When atomic O adsorbed on amorphous SiO2 with 2.1 OSiMe3 and 2.1 OH per nm² (coverage 0.69 per nm²) is calculated with RPBE-D3//r2SCAN+rVV10 (remark: not checked against measurements; distant slab atoms move, so it may depend on the cell's size; one small patch, and a learned potential made the glass; the surface is metastable, as it has a lower form; at best metastable, as a reacted form is lower in r2SCAN+rVV10; a bond of the surface opens), the adsorbate binding energy Eb (more negative = stronger binding) is -1.84 eV and the energy of adsorption from half an isolated O₂ molecule is 1.06 eV.